wurtzite gallium(III) phosphide, (10-10) facet, film thickness 6.6 Å by GGA-PBE -> electron affinity 3.81 eV; vs measured: GaP (cubic, F-43m): electron affinity = 3.8 eV
stishovite (silicon dioxide) (P4_2/mnm), (110) facet, film thickness 8.9 Å by r²SCAN+D4 -> electron affinity 3.70 eV; vs measured: SiO2 (phase not stated): electron affinity = 0.9 eV
ZrSnS4 (P2/m), sheet, 1 layer by HSE -> electron affinity 6.08 eV
delta-gallium(II) selenide (P6_3mc), freestanding sheet, 4L by vdW-DF2 (remark: doubtful) -> electron affinity 4.34 eV; vs measured: GaSe (phase not stated): electron affinity = 3.35 eV
Ga2NP (R3m), (11-20) facet, film thickness 5.3 Å by GGA-PBE -> electron affinity 4.53 eV
In2AlSb3 (P3m1), (11-20) surface, 6.8 Å film by GGA-PBEsol -> electron affinity 4.63 eV
Ruddlesden-Popper barium orthostannate (I4/mmm), (001) facet, film thickness 19.8 Å by PW91 -> electron affinity 1.17 eV
GaAlAs2 (P3m1), (11-20) facet, film thickness 10.0 Å by HSE06@PBE -> electron affinity 3.74 eV
R8 Si (R-3), (11-20) surface, 16.5 Å film, hydrogen-capped by HSE -> electron affinity 3.86 eV
t-hafnium dioxide, (100) facet, film thickness 5.3 Å by LAK -> electron affinity 2.00 eV; vs measured: HfO2 (phase not stated): electron affinity = 2.7 eV
Zr2Se3S (Cm), freestanding sheet, 1-layer by PBE+D3(BJ) -> electron affinity 5.23 eV
KTlI2 (P4/mmm), (110) surface, 15.3 Å film by GGA-PBE -> electron affinity 2.79 eV
lanthanum copper oxyselenide (P4/nmm), (100) facet, film thickness 8.0 Å by r²SCAN -> electron affinity 1.88 eV
Zn2SeTe (P3m1), (11-20) facet, film thickness 4.1 Å by GGA-PBE -> electron affinity 3.01 eV
TiGe2O6 (C2), (001) surface, 11.6 Å film by PBEsol+U -> electron affinity 4.83 eV
matlockite PbFCl (P4/nmm), (100) surface, 10.0 Å film by LDA -> electron affinity 3.16 eV